First-principles data

| Compound | Symmetry | System | Theory | Remark | Result |
|---|---|---|---|---|---|
| cubic BN | F-43m, No. 216 | vanadium replacing boron | r²SCAN with HSE06 band edges | this method missed its lab check | highest stable charge 2 e; lowest stable charge -1 e |
| rhombohedral Bi2Te3 | - | tungsten interstitial | r²SCAN+rVV10 with HSE06 band edges | a lower state may be missing; a further charge may be stable; this method missed its lab check | highest stable charge 3 e; lowest stable charge 0.00 e |
| cubic ordered AlSb0.125As0.875 | F-43m, No. 216 | boron replacing arsenic, chemically ordered alloy, 4b site, 4 Al neighbors, mean bond length 2.48 Å | HSE06 | a further charge may be stable | highest stable charge 0.00 e; lowest stable charge -2 e |
| monoclinic ordered Ga0.125Al0.875N | Cm, No. 8 | potassium replacing gallium, alloy with ordered site occupancies | DD-RSH-CAM | a further charge may be stable | highest stable charge 2 e; lowest stable charge -2 e |
| rutile GeO2 | P42/mnm | Li on Ge's site | DD-RSH-CAM | a further charge may be stable | highest stable charge 1 e; lowest stable charge -3 e |
| triclinic ordered GeSe0.25S0.75 | P-1, No. 2 | fluorine interstitial, alloy with ordered site occupancies | DD-RSH-CAM | a lower state may be missing; this method missed its lab check | highest stable charge 1 e; lowest stable charge -1 e |
| antiferroelectric ZrPbO3 | - | beryllium replacing zirconium | r²SCAN with HSE06 band edges | a further charge may be stable | highest stable charge 0.00 e; lowest stable charge -2 e |
| rhombohedral AlLaO3 | - | tantalum replacing lanthanum | DD-RSH-CAM | - | highest stable charge 2 e; lowest stable charge -1 e |
| Al5Y3O12 garnet | - | cerium replacing aluminum, at the 16a Wyckoff position with 6 O nearest neighbours, average distance 1.92 Å | r²SCAN with HSE06 band edges | not checked against measurements | highest stable charge 1 e; lowest stable charge 0.00 e |
| cubic perovskite TiSrO3 | - | erbium replacing titanium | DD-RSH-CAM | this method missed its lab check | highest stable charge 1 e; lowest stable charge -1 e |
| alpha-Bi2Se3 | - | titanium replacing bismuth | HSE06 | a further charge may be stable; this method missed its lab check | highest stable charge 1 e; lowest stable charge 0.00 e |
| wurtzite CdS | P63mc | interstitial Pd | r²SCAN+rVV10 with HSE06 band edges | a lower state may be missing; a further charge may be stable; a charge may not be stable | highest stable charge 2 e |
| cubic ordered Mg0.25Zn0.75Se | P-43m, No. 215 | iron replacing zinc, alloy with ordered site occupancies | HSE06 | this method missed its lab check | highest stable charge 1 e; lowest stable charge 0.00 e |
| cubic ordered In0.25Al0.75As | P-43m, No. 215 | ruthenium replacing indium, alloy with ordered site occupancies | DD-RSH-CAM | - | highest stable charge 1 e; lowest stable charge -2 e |
| sphalerite (ZnS) | - | silicon replacing sulfur | r²SCAN with HSE06 band edges | a further charge may be stable | highest stable charge 4 e; lowest stable charge -2 e |
| tetragonal ordered AlSb0.5As0.5 | P-4m2, No. 115 | rhodium replacing aluminum, alloy with ordered site occupancies | HSE06 | - | highest stable charge 1 e; lowest stable charge -1 e |
| tetragonal ordered In0.5Al0.5P | P-4m2, No. 115 | lithium replacing indium | HSE06 | a charge may not be stable; a further charge may be stable | highest stable charge 0.00 e |
| cubic ordered Ga0.75Al0.25P | P-43m, No. 215 | iron replacing aluminum, alloy with ordered site occupancies | DD-RSH-CAM | this method missed its lab check | highest stable charge 0.00 e; lowest stable charge -1 e |
| monoclinic Al3YN4 | Cm, No. 8 | silver replacing yttrium, alloy with ordered site occupancies | r²SCAN with HSE06 band edges | a further charge may be stable | highest stable charge 2 e; lowest stable charge -2 e |
| monoclinic BiSbTe3 | P2/m, No. 10 | carbon interstitial, alloy with ordered site occupancies | DD-RSH-CAM | a lower state may be missing; a further charge may be stable; this method missed its lab check | highest stable charge 0.00 e; lowest stable charge -2 e |
| rhombohedral YOF | R-3m | P on O's site | DD-RSH-CAM | this method missed its lab check | highest stable charge 7 e |
| InAl3P4 | P-43m | Pt on In's site, an ordered alloy | r²SCAN with HSE06 band edges | a charge may not be stable | highest stable charge 2 e |
| ferroelectric TaLiO3 | R3c, No. 161 | scandium replacing lithium | r²SCAN with HSE06 band edges | a further charge may be stable | highest stable charge 2 e; lowest stable charge 1 e |
| hexagonal La2O3 | - | platinum replacing lanthanum | r²SCAN with HSE06 band edges | a charge may not be stable; the carriers may be the host's own; a further charge may be stable | highest stable charge 6 e |
| cubic ordered AlSb0.75As0.25 | P-43m, No. 215 | magnesium replacing aluminum, alloy with ordered site occupancies | HSE06 | not checked against measurements | highest stable charge 0.00 e; lowest stable charge -1 e |
| InAl7N8 | Cm | Pd on Al's site, an ordered alloy, on the 2a site with 4 N neighbours at a mean 1.91 Å | DD-RSH-CAM | a charge may not be stable | highest stable charge 2 e |
| 3R-MoS2 | R3m | interstitial Mn | DD-RSH-CAM | a lower state may be missing; this method missed its lab check | highest stable charge 2 e; lowest stable charge 0.00 e |
| Al2MgO4 spinel | - | phosphorus replacing oxygen | r²SCAN with HSE06 band edges | a further charge may be stable; this method missed its lab check | highest stable charge 3 e; lowest stable charge -1 e |
| B-Nb2O5 | - | cadmium replacing niobium | r²SCAN with HSE06 band edges | - | highest stable charge 3 e; lowest stable charge -3 e |
| C-type Y2O3 | - | nickel interstitial | r²SCAN with HSE06 band edges | a lower state may be missing; the carriers may be the host's own; a charge may not be stable | highest stable charge 4 e |
| antimonselite (Sb2Se3) | - | zinc interstitial | HSE06 | a further charge may be stable; a lower state may be missing; this method missed its lab check | highest stable charge 2 e; lowest stable charge 0.00 e |
| CdI2-type HfS2 | - | gadolinium replacing hafnium | DD-RSH-CAM | this method missed its lab check | highest stable charge 0.00 e; lowest stable charge -1 e |